Crystal & Symmetry & Case & Functional & Remark & a_iso(⁷³Ge) [MHz] & Anisotropic ⁷³Ge hyperfine coupling constant b (A∥ = a + 2b) [MHz] \\
\hline
zinc-blende SiGe & - & silicon self-interstitial (Si_i), an ordered alloy, charge +1, spin 1/2, about C1 symmetry, nucleus: Ge with 5 Si at 2.39 to 2.76 Å and 2 Ge at 2.49 to 2.77 Å, part of the defect, 2.39 Å from the atom with the most spin & PBEsol on HSE06 geometries & this charge is never the stable one; sensitive to the k-mesh; rough, as it's sensitive to the k-mesh; the isotropic part lacks core polarization & 0.20 & -2.44 \\
Ge-I & - & vacancy (V_Ge), at the measured lattice, charge -2, spin 1, about C3v symmetry, nucleus: Ge with 4 Ge at 2.46 to 2.52 Å, 4.44 Å from the atom with the most spin, mean of 3 alike & DD-PBE0 on HSE06 geometries & the ground state is unsure; probably depends on the cell's size; sensitive to the k-mesh; the isotropic part lacks core polarization & -2.98 & -0.49 \\
rutile GeO2 & P42/mnm, no. 136 & germanium vacancy (V_Ge), charge -1, spin 1/2, about Cs symmetry, nucleus: Ge with 6 O at 1.85 to 1.93 Å, 2.7 Å from the atom with the most spin & r2SCAN on HSE06 geometries & the state is in doubt; the isotropic part lacks core polarization & 6.77 & 0.13 \\